Computed values

With r2SCAN+rVV10, we obtain for C₁₂H₁₀Cl₂HgN₄O₂ in P2/c an electrons per atom (filled shells, N 2p) of 3.5, a band centre from the valence band top (filled shells, N 2p) of -4.93 eV, an electrons per atom (filled shells, H 1s) of 0.6, a band centre from the valence band top (filled shells, H 1s) of -6.22 eV, an electrons per atom (filled shells, Cl 3p) of 5.6 and a band centre from the valence band top (filled shells, Cl 3p) of -1.39 eV.
Calculations on In2AlSb3 in I-4m2 with r2SCAN+rVV10 yield an electron density of states mass of 0.050 m_e, an effective density of conduction states at 300 K of 2.8e+17 per cm³, a distance to the next conduction band of 0.64 eV, a hole mass of 0.31 m_e, a hole density of states mass of 0.71 m_e and an effective density of valence states at 300 K of 1.5e+19 per cm³.
Calculations on Y3Pd3In2Sn in Amm2 with r²SCAN yield an electrons per atom (filled shells, In 5p) of 2.3, a band centre from the Fermi level (filled shells, In 5p) of -2.29 eV, an electrons per atom (filled shells, Sn 5s) of 1.3, a band centre from the Fermi level (filled shells, Sn 5s) of -7.82 eV, an electrons per atom (filled shells, Sn 5p) of 2.9 and a band centre from the Fermi level (filled shells, Sn 5p) of -2.79 eV.
Calculations on K2CmF7 in C2/c with r²SCAN yield a mean Bader basin volume (K) of 18.8 Å³, a mean Bader basin volume (Cm) of 13.0 Å³ and a mean Bader basin volume (F) of 13.9 Å³.
With r²SCAN, we obtain for Y4CuSe2S in P2/m an electrons per atom (filled shells, Y 4d) of 2.2, a band centre from the Fermi level (filled shells, Y 4d) of -2.82 eV, an electrons per atom (filled shells, Cu 3d) of 9.6, a band centre from the Fermi level (filled shells, Cu 3d) of -3.36 eV, an electrons per atom (filled shells, Se 4p) of 4.6 and a band centre from the Fermi level (filled shells, Se 4p) of -4.64 eV.
Calculations on GeICl in Pnma with r2SCAN+rVV10 yield a mean Bader basin volume (Ge) of 20.4 Å³, a mean Bader basin volume (I) of 42.6 Å³ and a mean Bader basin volume (Cl) of 27.6 Å³.
Calculations on La₂RhGe₂ in C2/m with r²SCAN yield a states at the Fermi level per eV per atom of its element (La 5d) of 0.62, a states at the Fermi level per eV per atom of its element (La 4f) of 0.088, a states at the Fermi level per eV per atom of its element (Rh 4d) of 0.60, a states at the Fermi level per eV per atom of its element (Ge 4s) of 0.018 and a states at the Fermi level per eV per atom of its element (Ge 4p) of 0.51.
Calculations on SrMgPd₂Ga in I4̄m2 with r²SCAN yield a volume of 20.9 Å³ per atom.
With r²SCAN, we obtain for AgCoS₂ in R3̄m a hole mass (in the ab plane) of 2.2 m_e and a hole mass (along c) of 1.3 m_e.
Calculations on Au₂TiAl in Fm3̄m with r²SCAN yield a calculated band gap with spin-orbit coupling of 0.00 eV.
Calculations on NaGaSiF₆ in P312 with HSE06 yield a calculated least direct gap of 6.31 eV and a calculated band gap with spin-orbit coupling of 6.16 eV.
With r2SCAN with spin–orbit coupling, we obtain for SrAg2SiSe2S2 in C2 a valence spin splitting of 0.00 meV, a conduction spin splitting of 0.00 meV and a conduction spin splitting coefficient α of 0.09 eV Å.
With r2SCAN+U, we obtain for Mg₂ScMoO₆ in P1 a mean spins with what they induce (Mo) of 1 μB.
Calculations on BiFePaO₆ in Cmm2 with r2SCAN+U yield an electrons per atom (filled shells, Bi 6s) of 1.4, a band centre from the valence band top (filled shells, Bi 6s) of -8.81 eV, an electrons per atom (filled shells, Bi 6p) of 1.1, a band centre from the valence band top (filled shells, Bi 6p) of -4.60 eV, an electrons per atom (filled shells, Fe 3d) of 5.6 and a band centre from the valence band top (filled shells, Fe 3d) of -6.41 eV.
Calculations on K₂NaInCl₆ in P2₁/c with r2SCAN+rVV10 shifted to the HSE06 gap yield a refractive index at long wavelengths of 1.68, an electronic permittivity of 2.81, a refractive index at 589 nm of 1.70, a birefringence at long wavelengths of 0.002, a birefringence at 589 nm of 0.002 and a Abbe number of 41.
With r²SCAN, we obtain for Au6Al2Ge in C2/m a quadrupole coupling size (Ge) of 33.3 MHz and a highest NQR line (Ge) of 5.53 MHz.